Computed values

Within EAM (force field), Ta8Mo (No. 139) is found to have a B_0 of 198 GPa. Within PET-OMat-S (machine-learned potential), Y3Sc5C2N2S4 (No. 8) is found to have a B_0 of 119 GPa. Ru2SnPb3 (Fmm2) was studied in SevenNet-l3i5 (machine-learned potential), where its B_0 equals 89 GPa. Mg3IrGa3Ge2 (No. 189) was studied in DFT (PBEsol), where its B_0 equals 81 GPa.